Simulation summary

- lithium promethium thulium selenide (Li$_{4}$PmTm$_{3}$Se$_{8}$) in R-3m, No. 166: DFT-r2SCAN mean atomic volume 23 Å3/atom
- hafnium tantalum nitride (Hf$_{3}$TaN$_{2}$) in Cmcm, No. 63: DFT-r2SCAN mean atomic volume 15 Å3/atom
- strontium lanthanum phosphide (SrLa$_{2}$P) in R-3m, No. 166: r²SCAN+rVV10 mean atomic volume 40 Å3/atom
- nickel iridium telluride (Ni$_{2}$IrTe$_{6}$) in P-31m, No. 162: r²SCAN+rVV10 mean atomic volume 23 Å3/atom